Computed values

clean C54-TiSi₂(001) slab, surface Ti atom (bonded to 8 Si, and to Cl and Al of the adsorbate; 0.1 Å above the adsorbate-free surface's top heavy atom) beside intact adsorbed AlCl3, coverage 0.64 per nm² / r2SCAN ΔSCF on r2SCAN+rVV10 geometries (remark: its lab check passed, but had no case like this; the thin slab distorts; the surface is metastable, as it has a lower form; its calibration, in a metal, may not carry over; at best metastable, as a reacted form is lower; a bond of the surface opens) / Ti 2p3/2 binding energy (referenced to the Fermi level, calibrated to one measured line) 454.20 eV